First-principles data

ScNi<sub>5</sub>P<sub>2</sub> (Immm, orthorhombic) was studied in DFT-r2SCAN, where its colour CIELAB (L*) equals 76, its colour CIELAB (a*) equals 2, its colour CIELAB (b*) equals 8 and its colour CIELAB (C*) equals 8.
Within DFT-r2SCAN, YTi4Ru5 (P4/mmm) is found to have a colour CIELAB (L*) of 81, a colour CIELAB (a*) of 1, a colour CIELAB (b*) of -2 and a colour CIELAB (C*) of 2.
Within DFT-r2SCAN, CaYPtZn (Amm2) is found to have a colour CIELAB (L*) of 82, a colour CIELAB (a*) of 4, a colour CIELAB (b*) of 10 and a colour CIELAB (C*) of 10.
MgZn<sub>3</sub>Ga (P2<sub>1</sub>/m, monoclinic) was studied in DFT-r2SCAN, where its colour CIELAB (L*) equals 90, its colour CIELAB (a*) equals -1, its colour CIELAB (b*) equals -3 and its colour CIELAB (C*) equals 3.
CaNiCu2 (R3m) was studied in DFT-r2SCAN, where its colour CIELAB (L*) equals 79, its colour CIELAB (a*) equals 1, its colour CIELAB (b*) equals 2 and its colour CIELAB (C*) equals 2.
CuSnSbS<sub>4</sub> (Imma, orthorhombic) was studied in DFT-r2SCAN, where its colour CIELAB (L*) equals 66, its colour CIELAB (a*) equals -1, its colour CIELAB (b*) equals -7 and its colour CIELAB (C*) equals 7.
AgIn4Sn4 (I-42m) was studied in DFT-r2SCAN, where its colour CIELAB (L*) equals 94, its colour CIELAB (a*) equals 0.00, its colour CIELAB (b*) equals 0.00 and its colour CIELAB (C*) equals 0.00.
Within DFT-r2SCAN, Ba<sub>2</sub>Pd<sub>6</sub>SiSb (R-3m, rhombohedral) is found to have a colour CIELAB (L*) of 74, a colour CIELAB (a*) of -3, a colour CIELAB (b*) of 1 and a colour CIELAB (C*) of 3.
Within r²SCAN+rVV10, Bi3Te (Pmmn) is found to have a colour CIELAB (L*) of 97, a colour CIELAB (a*) of 0.00, a colour CIELAB (b*) of 0.00 and a colour CIELAB (C*) of 0.00.
NbMo<sub>2</sub>B<sub>4</sub> (Immm, orthorhombic) was studied in DFT-r2SCAN, where its colour CIELAB (L*) equals 84, its colour CIELAB (a*) equals 1, its colour CIELAB (b*) equals 12 and its colour CIELAB (C*) equals 12.
Within DFT-r2SCAN, AuZn<sub>7</sub> (Fm-3m, cubic) is found to have a colour CIELAB (L*) of 96, a colour CIELAB (a*) of -1, a colour CIELAB (b*) of 4 and a colour CIELAB (C*) of 4.
Within r²SCAN+rVV10, Sr<sub>2</sub>In<sub>3</sub>Bi<sub>2</sub> (C2/m, monoclinic) is found to have a colour CIELAB (L*) of 79, a colour CIELAB (a*) of 2, a colour CIELAB (b*) of -1 and a colour CIELAB (C*) of 2.
La<sub>2</sub>Pd<sub>6</sub>BSb (R-3m, rhombohedral) was studied in DFT-r2SCAN, where its colour CIELAB (L*) equals 74, its colour CIELAB (a*) equals 0.00, its colour CIELAB (b*) equals 9 and its colour CIELAB (C*) equals 9.
Within DFT-r2SCAN, Mg<sub>2</sub>IrP (Amm2, orthorhombic) is found to have a colour CIELAB (L*) of 76, a colour CIELAB (a*) of 4, a colour CIELAB (b*) of 0.00 and a colour CIELAB (C*) of 4.
Within DFT-r2SCAN, Sc<sub>6</sub>CO<sub>2</sub>N<sub>2</sub> (C2/m, monoclinic) is found to have a colour CIELAB (L*) of 60, a colour CIELAB (a*) of 7, a colour CIELAB (b*) of 1 and a colour CIELAB (C*) of 7.
Within DFT-r2SCAN, Y<sub>5</sub>NiRu<sub>4</sub> (P4/mmm, tetragonal) is found to have a colour CIELAB (L*) of 72, a colour CIELAB (a*) of 4, a colour CIELAB (b*) of 6 and a colour CIELAB (C*) of 7.
Within DFT-r2SCAN, Ti2Nb8Mo (C2/m) is found to have a colour CIELAB (L*) of 79, a colour CIELAB (a*) of 2, a colour CIELAB (b*) of 0.00 and a colour CIELAB (C*) of 2.
Sc<sub>3</sub>Au<sub>4</sub>Ga<sub>2</sub> (C2/m, monoclinic) was studied in DFT-r2SCAN, where its colour CIELAB (L*) equals 75, its colour CIELAB (a*) equals 0.00, its colour CIELAB (b*) equals 3 and its colour CIELAB (C*) equals 3.
BiPtTeO<sub>6</sub> (P-31c, trigonal) was studied in DFT-r2SCAN, where its colour CIELAB (L*) equals 53, its colour CIELAB (a*) equals -6, its colour CIELAB (b*) equals -7 and its colour CIELAB (C*) equals 9.
Within DFT-r2SCAN, ScRhAu<sub>2</sub> (P4/mmm, tetragonal) is found to have a colour CIELAB (L*) of 83, a colour CIELAB (a*) of 1, a colour CIELAB (b*) of -1 and a colour CIELAB (C*) of 2.
Within DFT-r2SCAN, cubic Laves phase ThOs<sub>2</sub> is found to have a colour CIELAB (L*) of 79, a colour CIELAB (a*) of 7, a colour CIELAB (b*) of -3 and a colour CIELAB (C*) of 7.
Within DFT-r2SCAN, Hf<sub>5</sub>ZrRu<sub>6</sub> (Cmmm, orthorhombic) is found to have a colour CIELAB (L*) of 76, a colour CIELAB (a*) of 1, a colour CIELAB (b*) of 4 and a colour CIELAB (C*) of 4.
Within DFT-r2SCAN, BaSn2 (P-3m1) is found to have a colour CIELAB (L*) of 75, a colour CIELAB (a*) of 0.00, a colour CIELAB (b*) of -2 and a colour CIELAB (C*) of 2.
Sc<sub>4</sub>GaAsSe<sub>2</sub> (P2/m, monoclinic) was studied in DFT-r2SCAN, where its colour CIELAB (L*) equals 68, its colour CIELAB (a*) equals 2, its colour CIELAB (b*) equals 3 and its colour CIELAB (C*) equals 4.
ScTiCoRu (P4mm, tetragonal) was studied in DFT-r2SCAN, where its colour CIELAB (L*) equals 77, its colour CIELAB (a*) equals 0.00, its colour CIELAB (b*) equals -1 and its colour CIELAB (C*) equals 1.
Within DFT-r2SCAN, La<sub>2</sub>RhAu (R-3m, rhombohedral) is found to have a colour CIELAB (L*) of 79, a colour CIELAB (a*) of 6, a colour CIELAB (b*) of 9 and a colour CIELAB (C*) of 11.
Within DFT-r2SCAN, CaYAu<sub>2</sub> (Amm2, orthorhombic) is found to have a colour CIELAB (L*) of 80, a colour CIELAB (a*) of -1, a colour CIELAB (b*) of 10 and a colour CIELAB (C*) of 10.
Sc4InC2As (P-6m2) was studied in DFT-r2SCAN, where its colour CIELAB (L*) equals 76, its colour CIELAB (a*) equals 0.00, its colour CIELAB (b*) equals 7 and its colour CIELAB (C*) equals 7.
Rh<sub>2</sub>MnAl (P4/mmm, tetragonal) was studied in DFT-r2SCAN, where its colour CIELAB (L*) equals 75, its colour CIELAB (a*) equals 1, its colour CIELAB (b*) equals 5 and its colour CIELAB (C*) equals 5.
NbCuZnAl (Pmmm) was studied in DFT-r2SCAN, where its colour CIELAB (L*) equals 70, its colour CIELAB (a*) equals 0.00, its colour CIELAB (b*) equals -2 and its colour CIELAB (C*) equals 2.
Sr<sub>2</sub>ZnIn<sub>3</sub> (Cm, monoclinic) was studied in DFT-r2SCAN, where its colour CIELAB (L*) equals 82, its colour CIELAB (a*) equals -1, its colour CIELAB (b*) equals 1 and its colour CIELAB (C*) equals 1.
ZrTiIr<sub>2</sub> (Cmcm, orthorhombic) was studied in DFT-r2SCAN, where its colour CIELAB (L*) equals 77, its colour CIELAB (a*) equals -1, its colour CIELAB (b*) equals 0.00 and its colour CIELAB (C*) equals 1.